DFT results

EAM (force field) gives Fe$_2$MoPt$_3$ (P4/mmm, #123) an elastic constant C44 of 73.16 GPa, a Poisson's ratio (Hill average) of 0.387, a longitudinal speed of sound in a polycrystal of 4.107 km/s, a transverse speed of sound in a polycrystal of 1.766 km/s and an elastic Debye temperature of 247.8 K.
SevenNet-0 (machine-learned potential) predicts that S$_4$SiZn$_2$ (I$\bar{4}$2d, #122) has an elastic constant C44 of 26.14 GPa and a Poisson's ratio (Hill average) of 0.309.
MACE-MPA-0 (machine-learned potential) gives Co$_8$CuTiW$_2$ (P3m1, #156) an elastic constant C44 of 59.27 GPa, a Poisson's ratio (Hill average) of 0.331, a longitudinal speed of sound in a polycrystal of 5.287 km/s, a transverse speed of sound in a polycrystal of 2.659 km/s and an elastic Debye temperature of 387.9 K.
MACE-MPA-0 (machine-learned potential) predicts that Bi$_2$Eu$_3$ (R$\bar{3}$c, #167) (remark: doubtful: it relaxed to a cell whose proportions differ from the given one's by over 8%) has an elastic constant C44 of 11.81 GPa, a Poisson's ratio (Hill average) of 0.410, a longitudinal speed of sound in a polycrystal of 2.306 km/s, a transverse speed of sound in a polycrystal of 0.900 km/s and an elastic Debye temperature of 85.79 K.
SevenNet-0 (machine-learned potential) gives AgZnPO$_4$ (silver zinc phosphate) (I$\bar{4}$, #82) an elastic constant C44 of 24.16 GPa, a Poisson's ratio (Hill average) of 0.343, a longitudinal speed of sound in a polycrystal of 4.105 km/s, a transverse speed of sound in a polycrystal of 2.009 km/s and an elastic Debye temperature of 276.6 K.
MACE-MPA-0 (machine-learned potential) gives BrCaHO (P6$_3$mc, #186) an elastic constant C44 of 13.39 GPa, a Poisson's ratio (Hill average) of 0.322, a longitudinal speed of sound in a polycrystal of 4.651 km/s, a transverse speed of sound in a polycrystal of 2.384 km/s and an elastic Debye temperature of 304.8 K.
DFT (LDA) predicts that Al$_2$Pd (Fm$\bar{3}$m, #225) has an elastic constant C44 of 42.88 GPa, a Poisson's ratio (Hill average) of 0.361, a longitudinal speed of sound in a polycrystal of 5.779 km/s, a transverse speed of sound in a polycrystal of 2.698 km/s and an elastic Debye temperature of 354.0 K.
PET-OMat-S (machine-learned potential) predicts that Co$_4$IrNi$_3$ (P3m1, #156) has an elastic constant C44 of 84.91 GPa, a Poisson's ratio (Hill average) of 0.294, a longitudinal speed of sound in a polycrystal of 5.656 km/s, a transverse speed of sound in a polycrystal of 3.057 km/s and an elastic Debye temperature of 449.5 K.
PET-OMAD-S+D3(BJ) (machine-learned potential) gives In3GaAl3As7 (R3m) an elastic constant C44 of 25.13 GPa, a Poisson's ratio (Hill average) of 0.302, a Vickers hardness (empirical estimate) of 4.448 GPa, a longitudinal speed of sound in a polycrystal of 4.576 km/s, a transverse speed of sound in a polycrystal of 2.435 km/s and an elastic Debye temperature of 279.5 K.
SevenNet-0 (machine-learned potential) gives CoGe$_4$ (P3$_1$21, #152) (on the lattice of RuGe4) an elastic constant C44 of 19.59 GPa, a Poisson's ratio (Hill average) of 0.346, a longitudinal speed of sound in a polycrystal of 3.357 km/s, a transverse speed of sound in a polycrystal of 1.630 km/s and an elastic Debye temperature of 209.1 K.
MACE-MPA-0 (machine-learned potential) gives Mn$_5$P$_3$ (I4/mcm, #140) an elastic constant C44 of 102.4 GPa, a Poisson's ratio (Hill average) of 0.297, a longitudinal speed of sound in a polycrystal of 5.502 km/s, a transverse speed of sound in a polycrystal of 2.954 km/s and an elastic Debye temperature of 443.4 K.
MACE-MPA-0 (machine-learned potential) predicts that Li2ReSe3 (No. 167) has an elastic constant C44 of 48.55 GPa, a Poisson's ratio (Hill average) of 0.244, a longitudinal speed of sound in a polycrystal of 3.948 km/s, a transverse speed of sound in a polycrystal of 2.297 km/s and an elastic Debye temperature of 291.9 K.
PET-OMAD-S (machine-learned potential) predicts that Mg$_2$STe$_3$Zn$_2$ (R3m, #160) has an elastic constant C44 of 13.90 GPa, a Poisson's ratio (Hill average) of 0.333, a longitudinal speed of sound in a polycrystal of 3.846 km/s, a transverse speed of sound in a polycrystal of 1.926 km/s and an elastic Debye temperature of 211.7 K.
PET-OMat-S (machine-learned potential) predicts that Ga4AlP5 (I-4m2) has an elastic constant C44 of 62.13 GPa, a Poisson's ratio (Hill average) of 0.235, a Vickers hardness (empirical estimate) of 7.408 GPa, a longitudinal speed of sound in a polycrystal of 6.218 km/s, a transverse speed of sound in a polycrystal of 3.658 km/s and an elastic Debye temperature of 438.4 K.
PET-OMat-S (machine-learned potential) gives Ge$_3$InIr$_4$Y$_2$ (P$\bar{4}$m2, #115) an elastic constant C44 of 34.00 GPa, a Poisson's ratio (Hill average) of 0.390, a longitudinal speed of sound in a polycrystal of 4.106 km/s, a transverse speed of sound in a polycrystal of 1.744 km/s and an elastic Debye temperature of 220.5 K.
SevenNet-l3i5 (machine-learned potential) predicts that Au$_6$BiSc (P4/mmm, #123) (remark: doubtful: it relaxed to a cell whose proportions differ from the given one's by over 8%) has an elastic constant C44 of 15.90 GPa, a Poisson's ratio (Hill average) of 0.437, a longitudinal speed of sound in a polycrystal of 2.741 km/s, a transverse speed of sound in a polycrystal of 0.917 km/s and an elastic Debye temperature of 115.1 K.
PET-OMat-S (machine-learned potential) predicts that V$_4$W (R$\bar{3}$m, #166) has an elastic constant C44 of 43.59 GPa, a Poisson's ratio (Hill average) of 0.423, a longitudinal speed of sound in a polycrystal of 4.998 km/s, a transverse speed of sound in a polycrystal of 1.828 km/s and an elastic Debye temperature of 256.5 K.
PET-OMat-S (machine-learned potential) predicts that NbRu$_5$Si$_4$ (P4/mmm, #123) has an elastic constant C44 of 62.92 GPa, a Poisson's ratio (Hill average) of 0.336, a longitudinal speed of sound in a polycrystal of 6.303 km/s, a transverse speed of sound in a polycrystal of 3.133 km/s and an elastic Debye temperature of 441.9 K.
DFT-PBEsol predicts that Hg$_3$Se$_2$Te$_2$Zn (R3m, #160) has an elastic constant C44 of 14.03 GPa, a Poisson's ratio (Hill average) of 0.352, a longitudinal speed of sound in a polycrystal of 3.047 km/s, a transverse speed of sound in a polycrystal of 1.456 km/s and an elastic Debye temperature of 156.8 K.
PET-OMat-S (machine-learned potential) gives GaLaO$_6$W (P312, #149) an elastic constant C44 of 50.64 GPa, a Poisson's ratio (Hill average) of 0.327, a longitudinal speed of sound in a polycrystal of 5.550 km/s, a transverse speed of sound in a polycrystal of 2.813 km/s and an elastic Debye temperature of 392.2 K.
MACE-MPA-0 (machine-learned potential) predicts that Cu$_2$Fe$_3$ (P$\bar{3}$m1, #164) has an elastic constant C44 of 31.28 GPa, a Poisson's ratio (Hill average) of 0.389, a longitudinal speed of sound in a polycrystal of 4.819 km/s, a transverse speed of sound in a polycrystal of 2.057 km/s and an elastic Debye temperature of 290.8 K.
DFT-PBEsol predicts that AsGa$_2$Te (P6$_3$/mmc, #194) has an elastic constant C44 of 11.45 GPa, a Poisson's ratio (Hill average) of 0.387, a longitudinal speed of sound in a polycrystal of 3.709 km/s, a transverse speed of sound in a polycrystal of 1.591 km/s and an elastic Debye temperature of 193.0 K.
GFN1-xTB (tight binding) gives Ag$_8$Al (I4/mmm, #139) an elastic constant C44 of 26.30 GPa, a Poisson's ratio (Hill average) of 0.419, a longitudinal speed of sound in a polycrystal of 3.740 km/s, a transverse speed of sound in a polycrystal of 1.397 km/s and an elastic Debye temperature of 178.3 K.
BEEF-vdW predicts that Cd$_5$HgS$_4$Te$_2$ (P3m1, #156) has an elastic constant C44 of 11.53 GPa, a Poisson's ratio (Hill average) of 0.355, a longitudinal speed of sound in a polycrystal of 3.340 km/s, a transverse speed of sound in a polycrystal of 1.582 km/s and an elastic Debye temperature of 170.3 K.
DFT-PBEsol predicts that BeHg$_2$Se$_2$Te (P3m1, #156) has an elastic constant C44 of 17.53 GPa, a Poisson's ratio (Hill average) of 0.340, a longitudinal speed of sound in a polycrystal of 3.290 km/s, a transverse speed of sound in a polycrystal of 1.621 km/s and an elastic Debye temperature of 181.8 K.
PET-OMat-S (machine-learned potential) gives BaRhPb3 (I4mm) an elastic constant C44 of 15.82 GPa, a Poisson's ratio (Hill average) of 0.335, a longitudinal speed of sound in a polycrystal of 2.807 km/s, a transverse speed of sound in a polycrystal of 1.399 km/s and an elastic Debye temperature of 150.1 K.
PET-OMat-S (machine-learned potential) predicts that AlCNi$_2$Ru (P4/mmm, #123) has an elastic constant C44 of 76.86 GPa, a Poisson's ratio (Hill average) of 0.312, a longitudinal speed of sound in a polycrystal of 6.728 km/s, a transverse speed of sound in a polycrystal of 3.518 km/s and an elastic Debye temperature of 520.2 K.
SevenNet-0 (machine-learned potential) predicts that Ag9Pd (P4/m) has an elastic constant C44 of 24.37 GPa, a Poisson's ratio (Hill average) of 0.413, a longitudinal speed of sound in a polycrystal of 3.425 km/s, a transverse speed of sound in a polycrystal of 1.319 km/s and an elastic Debye temperature of 170.6 K.
PET-OMat-S (machine-learned potential) gives NbIrCuAl (P42/mmc) an elastic constant C44 of 83.63 GPa, a Poisson's ratio (Hill average) of 0.385, a longitudinal speed of sound in a polycrystal of 4.907 km/s, a transverse speed of sound in a polycrystal of 2.125 km/s and an elastic Debye temperature of 289.9 K.
PET-MAD-S 1.6 (machine-learned potential) predicts that HgPb$_3$Te$_4$ (P4/mmm, #123) has an elastic constant C44 of 11.02 GPa, a Poisson's ratio (Hill average) of 0.291, a longitudinal speed of sound in a polycrystal of 2.803 km/s, a transverse speed of sound in a polycrystal of 1.520 km/s and an elastic Debye temperature of 156.5 K.
EAM (force field) gives W5Mo3 (P4/mmm) an elastic constant C44 of 139.1 GPa, a Poisson's ratio (Hill average) of 0.289, a longitudinal speed of sound in a polycrystal of 5.516 km/s, a transverse speed of sound in a polycrystal of 3.004 km/s and an elastic Debye temperature of 396.8 K.
rev-vdW-DF2 predicts that Bi$_2$TeZn (R3m, #160) has an elastic constant C44 of 10.53 GPa and a Poisson's ratio (Hill average) of 0.305.